With PET-OMAD-S (machine-learned potential), we obtain for the (11-20) surface of ScInN2 (R-3m) (8.1 Å film) a surface energy γ of 2.17 J/m^2.

Calculations on the (11-20) surface of ordered Sn0.5Ge0.5Se0.5Te0.5 (R3m) (6.3 Å thick) with HSE06 yield an electron affinity χ of 4.08 eV.

With r2SCAN, we obtain for a neutral Si vacancy (site 7 of 8) in HfZr2TiSi8 (Cm) (36-atom cell) a mean outward relaxation of the nearest neighbours around the defect of 0.012 Å and a maximum atomic displacement in the host lattice of 0.085 Å.

Calculations on ordered PbHf0.25Zr0.25Ti0.5O3 (Imm2) with PBE0 (remark: doubtful: it includes the strain energy of another functional's geometry) yield a Pb2ZrTiO6–Pb2HfTiO6 mixing energy (Amm2 endmembers as reference) of 0.188 meV/atom.